DFT results

trigonal In3PdRh2 in P-3m1
functional: r²SCAN
reflectance (λ = 450 nm): 36 %
reflectance (λ = 550 nm): 43 %
reflectance (λ = 633 nm): 48 %
reflectance (λ = 650 nm): 48 %